We ran harmonic transition-state theory on r2SCAN+rVV10//rev-vdW-DF2 on the MoSi2(10-11) surface reaction SiHBr* → SiH* + Br* (hexagonal crystal structure, Si-terminated slab) (remark: the same calculation in rev-vdW-DF2 missed its lab check on barriers; the surface itself rearranges) and found that its log10 of the reverse rate coefficient in s⁻¹ per surface site at 300 °C, for unit coverages of the reacting species is 3.8.
When a free-standing 1.18 nm thick (001) film of NbAs (space group I41md) (8 atomic layers, unlike faces with the top one Nb-terminated, 300 K, current along the less conductive in-plane <100> axis) is calculated with PBEsol on rescaled r2SCAN geometries (remark: not checked against measurements), the conductance per unit width in the ballistic limit is 5.51 G₀/nm, the area-specific ballistic conductance G_bal/A is 0.366 ×10¹⁵ S/m², the ballistic conductance per unit area relative to bulk is 6.73, the conductivity normalised by its bulk value at the same constant τ is 4.20 and the majority-spin ballistic conductance fraction G_maj/(G_maj + G_min) is 51 %.
When anatase TiO2 with gallium replacing 3 of the titanium atoms and 1 gallium interstitial in every 16 formula units (lowest arrangement found, stress-free, space group P1, the ideal anatase cell's axes a ≤ b) is calculated with DFT (LDA) (remark: not checked against measurements), the unit-cell edge length a is 3.774 Å, the b lattice parameter is 3.790 Å, the length of lattice vector c is 9.398 Å, the unit-cell volume per formula unit (V/Z) is 33.60 Å³ and the maximum absolute deviation of the lattice angles α, β, γ from 90° is 0.1 degrees.
We ran rev-vdW-DF2 on Pt(CH3)(cod) adsorbed on Si-terminated PtSi(011) (axes b < a < c) (cod: 1,5-cyclooctadiene) (remark: this method missed its lab check) and found that its formation energy E_f with respect to solid platinum and gaseous CH4 and H2 is 7.03 eV.